Simulation summary

* Zr2TiS2Se4 (P3m1): DFT (LDA) formation enthalpy -1.36 eV/atom
* Sc2ZrIn (P4/mmm), +2% biaxial strain in the (001) plane, other dimensions held: DFT (LDA) density of states within about 0.2 eV of the Fermi energy 0.998 states/eV per atom, mean Fermi speed 2.797 10⁵ m/s, energy relative to the unstrained structure 8.636 meV/atom, avg. in-plane stress (+ = tension) 3.210 GPa
* Mg2C3 (Pnnm), -3.6% biaxial strain in the (001) plane, other dimensions held: PET-OMat-S (machine-learned potential) energy relative to the unstrained structure 26.68 meV/atom, avg. in-plane stress (+ = tension) -9.741 GPa
* ordered Cd0.5Hg0.5Se (R3m): DFT-HSE06 calculated smallest direct gap 0.518 eV
* RuPt3 (Pm-3m): DFT-r2SCAN lowest zone-center optical phonon frequency (negative if imaginary) 126.4 1/cm, electron-phonon interaction constant lambda 0.494, electron mean free path at 300 K 4.597 nm
* MgCaAuAg (F-43m): DFT-HSE06 lowest zone-center optical phonon frequency (negative if imaginary) 53.58 1/cm
* CdHgZn2S4 (Cm), at 6 GPa: DFT-PBEsol volume per atom 20.4 Å³/atom
* ordered Rb0.5Na0.5ZnP (P4mm): PET-OMat-S (machine-learned potential) volume per atom 23.5 Å³/atom
* MgZr2Ga (P4/mmm): WC (remark: doubtful) mean Fermi speed 3.328 10⁵ m/s
* Sc2CdO4 (R3m): r2SCAN+D3(BJ)-ATM volume per atom 13.2 Å³/atom
* ordered RbGaSe0.5Te1.5 (C2): SevenNet-l3i5 (machine-learned potential) volume per atom 37.6 Å³/atom
* YLuPAsO8 (I-4m2): PET-OMAD-S (machine-learned potential) (remark: without LO-TO splitting) highest Γ-point phonon frequency 1003 1/cm
* TlAsSe2 (R3m), on the lattice of TlAsTe2: MACE-MPA-0 (machine-learned potential) lowest zone-center optical phonon frequency (negative if imaginary) -57.72 1/cm
* ordered Ba0.5Sr0.5 (P-3m1): HSE03+SOC volume per atom 62.2 Å³/atom
* ordered Al1.5In0.5S3 (Cm): SCAN+rVV10 volume per atom 25.0 Å³/atom
* HfHgTe2 (R-3m): SCAN formation enthalpy -0.59 eV/atom